{"compound": "strontium ruthenium tin oxide (Sr2RuSnO6)", "space_group": "I4/m", "system": "uniaxial [110] strain of +1.5%", "method": "DFT (PBE)", "remark": "not the ground state", "lattice parameter c [Å]": 8.161, "crystal density [g/cm^3]": 6.128, "mean nearest-neighbour (NN) spacing [Å]": 2.134, "minimum first-shell coordination distance d_min of Ru [Å]": 1.973, "d_max from Ru to its first coordination shell [Å]": 2.064, "mean transverse strain ε_trans [%]": -0.345}